First-principles data

unsupported (100) nanosheet comprising 7 cationic layers of orthorhombic Pca21-HfO2, polar axis c, bare / r2SCAN+rVV10 (remark: the same calculation in HSE06 missed its lab check; the k-mesh can miss a band edge) / ionization energy from the bulk VBM averaged over both surfaces 8.05 eV
freestanding ZrO2 membrane with (112) faces and 8 cation layers, derived from the tetragonal P42/nmc polymorph, indexed on a 3.6 × 3.6 × 5.2 Å cell, at +3% biaxial strain, bare / one-shot HSE06 on r2SCAN+rVV10 orbitals and geometries (remark: this method missed its lab check; it may have no barrier to the lower form; only metastable; the k-mesh can miss a band edge) / ionization energy from the bulk VBM averaged over both surfaces 6.80 eV